DFT results

Task: estimate the LC-ωPBE-D3(BJ)/SMD//B3LYP-D4 with no outer waters and a literature proton hydration energy result for the aqueous half-reaction [Co(C2O4)(H2O)4]⁺ + e⁻ ⇌ [Co(C2O4)(H2O)4] (ligand, in any protonation state: oxalate) (remark: the same calculation in ωB97M-V/SMD missed its lab check; the method's mean absolute error on like measurements is 0.44 V).
Answer: standard reduction potential vs SHE 1.82 V

Q: What does r2SCAN meta-GGA give for a Zn atom (neighbours O at 1.98, 2.02, 2.16 and 2.18 Å; H at 1.68 Å; nearest metal Ga at 2.75 Å; 1.68 Å from the defect) at interstitial H (charge -1; as H on metal; nearest metals Zn at 1.7 Å, Ga at 1.7 Å, Zn at 2.8 Å, Ga at 3.1 Å and Ga at 3.1 Å) in amorphous Ga-Zn oxide (Ga:Zn = 5:1) (remark: such values missed their lab check; a learned potential made the glass; usually not the lowest form at this charge)?
A: The quadrupole coupling C_Q of ⁶⁷Zn is 20.1 MHz and the field-gradient asymmetry η is 0.32.

Q: What does dielectric-dependent r2SCAN hybrid on r2SCAN geometries give for In on Ga's site at the P core of the 90° Shockley partial in cubic gallium phosphide (No. 216) (Burgers vector 1/6⟨112⟩, line along ⟨110⟩, glide plane (111), core structure: glide set, with the double-period reconstruction, one defect per 15.4 Å of line) (remark: the same calculation in r2SCAN missed its lab check in Si; the core shifts or is rebuilt, so it depends on the defects' spacing; includes the potential of a charged line, which depends on the cell)?
A: The binding energy to the dislocation (positive if they attract, Fermi level at mid-gap, charge -2 at the core and 0 in the bulk) is 0.64 eV.

Task: estimate the HSE06 hybrid DFT result for N on O's site next to Na on Zn's site in wurtzite ZnO (P63mc) (charge -1, spin 1/2, about C3v symmetry, nucleus: N with 3 Zn at 1.93 Å and 1 Na at 2.30 Å, part of the defect and with the most spin).
Answer: principal ¹⁴N hyperfine value (smallest in size) -12.1 MHz, principal ¹⁴N hyperfine value (middle in size) -12.1 MHz, principal ¹⁴N hyperfine value (largest in size) 103 MHz and core-polarization part of the isotropic ¹⁴N hyperfine coupling -39.5 MHz